LuGaO3 [P63/mmc] was studied in DFT (r2SCAN), where its mass density equals 8.16 g cm⁻³, its E_compound − E_competing phases equals 36 meV/atom and its E_coh per atom equals 6.11 eV/atom. As measured, LuGaO3 (phase not stated) has a density of 8.8 g/cm³. LiCu₂Al [P6₃/mmc] was studied in DFT (r2SCAN), where its mass density equals 4.86 g cm⁻³, its E_compound − E_competing phases equals 112 meV/atom, its E_coh per atom equals 3.34 eV/atom and its Fermi-level density of states equals 0.36 per eV per atom. Within DFT (r2SCAN), Sr5In2Se6 [R-3m] is found to have a total magnetic moment per atom of 0.00 Bohr magnetons per atom. Within G₀W₀@r²SCAN (with r²SCAN's spin-orbit coupling added), zinc-blende ZnS [F4̄3m] is found to have a calculated smallest direct gap from G0W0 with spin-orbit coupling of 3.71 eV and a calculated ΔEg (direct minus fundamental, SOC-corrected G0W0) of 0.00 eV. Within r²SCAN+rVV10, NaCu₃S₂ [R3̄m] is found to have a cell volume per atom of 20.7 Å³ per atom. Within Meep, on r²SCAN with the gap of HSE06, Pd₂ThS₄ [I4₁/a] is found to have a 248 nm extinction ratio as a wire-grid polarizer of 37.9 dB and a wire-grid transmittance T at λ = 248 nm of 43 %. Within PBEsol with the coupling to phonons, B₄CN₂ [Imma] is found to have an electronic specific heat coefficient γ of 1.57 mJ/(mol K²). Within r²SCAN+DMFT at 600 K, Ni₁₅O₁₆ [P1̄] (double counting: following, bands: r2scan, kelvin: 600) is found to have a resistivity change with the assumed scattering rate scaled by 0.1 of 6 %, a DMFT power factor in the paramagnetic state at 600 K of 11.4 μW/(cm K²) and a paramagnetic DMFT electronic thermal conductivity at 600 K of 2.0 W/(m K). Within DFT (r2SCAN), the MgB₂C₂ (001) surface [Cmce] is found to have a work function of 3.73 eV. Be₂Si₉S₂₀ [I4̄2m] (temperature: 300) was studied in DFT (r2SCAN), where its directionally averaged lattice thermal conductivity κl at room temperature for a monoisotopic composition (Peierls–Boltzmann equation, r2SCAN) equals 3.87 W/(m K), its Γ_4ph/Γ_total of heat-carrying phonons at room temperature (r2SCAN, BTE) equals 14.5 % and its cutoff MFP giving half of the total lattice thermal conductivity at room temperature by the BTE with the r2SCAN meta-GGA equals 22.5 nm. NaYB8 [Cmmm] was studied in DFT (r2SCAN), where its rigidity modulus equals 114 GPa and its Young's modulus equals 275 GPa. the AgAl(AsO₄)F (100) surface [Pnna] was studied in r²SCAN+rVV10, where its surface formation energy equals 0.97 J/m^2. Within DFT (r2SCAN), AlO(OH) [P2₁/m] is found to have a formation energy of -2.47 eV/atom. Experimentally, AlO(OH) (boehmite, Cmcm) has a formation enthalpy of -983.57 kJ/mol (298 K). the Li₃NiIr₅Zn (401̄) surface [Cm] (spin-unpolarized) was studied in DFT-PBEsol, where its surface formation energy equals 2.00 J/m^2. Within PBE0, Ba₅Si₈O₂₁ [C2/c] (remark: without LO-TO splitting) is found to have a maximum zone-center phonon frequency (no LO-TO splitting) of 1200 cm-1. Within DFT (r2SCAN), MgAl2TiN4 [Pmn21] (remark: without LO-TO splitting) is found to have a maximum zone-center phonon frequency (no LO-TO splitting) of 803 cm-1. CoTaNb₂O₅ [Amm2] was studied in r²SCAN+U, where its bulk modulus K equals 209 GPa. LiAlSiTe4 [Pm] was studied in r²SCAN+rVV10, where its cell volume per atom equals 30.4 Å³ per atom. Nb₃VN₄ [P6̄m2] was studied in DFT (r2SCAN), where its cell volume per atom equals 10.3 Å³ per atom. Within Boltzmann equation in r²SCAN+U, Al₂WO₆ [P4₂/mnm] (temperature: 300, grain: 20) is found to have a Tr(κph)/3 at room temperature from the phonon Boltzmann equation at the r2SCAN+U level of 15.33 W/(m K), a lattice thermal conductivity along the least conductive direction at room temperature (BTE, r2SCAN+U) of 14.43 W/(m K), a ratio of κph along the most conductive direction to that along the least conductive (300 K, Boltzmann equation, r²SCAN+U) of 1.09, a mean fractional linewidth ⟨Γ/ω⟩ at room temperature from the r2SCAN+U phonon Boltzmann equation of 1.30 %, a coherence fraction κC/κL at room temperature (r2SCAN+U, BTE) of 4.00 % and an average κ_lat (r2SCAN+U, 300 K, grain size 20 nm) of 5.4 W/(m K). Within r²SCAN+rVV10, Na₆Zn₅Mo₁₁N₂₂ [P3m1] is found to have a bulk modulus K of 201 GPa. PdBe₂ [R3̄m] was studied in DFT (r2SCAN), where its mass density equals 6.90 g cm⁻³, its E_compound − E_competing phases equals 39 meV/atom, its E_coh per atom equals 4.31 eV/atom and its Fermi-level density of states equals 0.30 per eV per atom. Within r²SCAN+rVV10, GeBr₂ [P2₁/m] is found to have a mass density of 3.75 g cm⁻³ and an E_coh per atom of 2.89 eV/atom. Within r²SCAN+rVV10, the (20-23) surface of InPb2Bi [P-6m2] is found to have a surface formation energy of 0.42 J/m^2. InGe2P [Cm] was studied in r²SCAN+rVV10, where its static dielectric constant equals 14.7. Within r²SCAN+U, Ni₁₅Ti₄O₂₄ [P3̄m1] is found to have a percentage of the positive CTE contribution offset by negative-Grüneisen modes at room temperature (r2SCAN+U) of 0.00 % and an average linear thermal expansivity at room temperature from a full QHA calculation with r2SCAN+U of 7.4 10⁻⁶/K. PdS2 [P21/c] was studied in r²SCAN+rVV10, where its bulk modulus K equals 52 GPa. LiCu5V2S8 [P-42m] was studied in hybrid DFT (HSE06), where its formation energy equals -0.81 eV/atom. ZrCl₂ [P6₃/mmc] was studied in optB86b-vdW, where its mass density equals 4.21 g cm⁻³ and its E_compound − E_competing phases equals -115 meV/atom. CdGe₆Te₇ [R3m] was studied in strained cells' stresses (r²SCAN+rVV10), where its longitudinal elastic modulus (AMSET input) equals 65 GPa. Within rev-vdW-DF2, Ge₃Te₄ [R3̄m] is found to have a formation energy of -0.06 eV/atom. Within DFT (r2SCAN), Na3CaLaN [P3m1] (spin-orbit: if heavy) is found to have a r2SCAN square-wire resistivity ρ (w = 8 nm, T = 300 K, any SOC correction included) of 66.8 micro-ohm cm.